With LAK on r2SCAN geometries, we obtain for an O atom (bonded to 2 In and 1 Ga; 3.81 Å from the defect) at an O vacancy holding one H (charge -1; as H on metal; the missing O was bonded to 1 In, 1 Ga and 1 Zn; nearest metals In at 1.5 Å, Ga at 1.7 Å, Zn at 1.9 Å, Zn at 3.4 Å and Zn at 3.4 Å) in underdense amorphous InGaZnO4 of density 5.24 g/cm³ (remark: such values missed their lab check; a learned potential made the glass; metals trap two of the electrons, and in HSE06 such forms are almost never as stable as charge +1) a ¹⁷O quadrupolar coupling constant C_Q of 4.89 MHz.